Computed values

ZrSiO4 (I41/amd), vacancy of Si, charge 0, spin 1, about C1 symmetry, nucleus: Zr with 8 O at 1.97 to 2.37 Å, 4.27 Å from the atom with the most spin by DD-PBE0 on HSE06 geometries (remark: a lower, rearranged state exists; the state is in doubt) → quadrupole interaction constant eQV_zz/h for zirconium-91 -44.7 MHz, local spin population from Voronoi analysis 0.002 electrons
ordered Hf₀.₅Zr₀.₅O₂ (Pc), Ta substituting for Hf paired with H in an interstitial position (Ta_Hf–Hᵢ), polar orthorhombic phase, Hf and Zr in alternate (001) planes, charge -1, spin 1/2, about C1 symmetry, nucleus: Zr with 7 O at 2.03 to 2.27 Å, 3.42 Å from the atom with the most spin by DD-PBE0 on HSE06 geometries (remark: not checked against measurements) → quadrupole interaction constant eQV_zz/h for zirconium-91 26.6 MHz
baddeleyite (zirconium dioxide), Mn substituting for Zr (Mn_Zr), charge +2, spin 1/2, about C1 symmetry, nucleus: Zr with 7 O at 2.03 to 2.33 Å, 3.94 Å from the atom with the most spin by HSE06 (remark: not checked against measurements; the ground state is unsure; may be spin-contaminated) → quadrupole interaction constant eQV_zz/h for zirconium-91 -47.4 MHz, EFG asymmetry (Vxx − Vyy)/Vzz 0.24